DFT results

When Zn2STe (space group P3m1) is calculated with GGA-PBEsol (remark: doubtful: the gap is so narrow that the bands may be inverted), the mean electron effective mass is 0.11 m_e.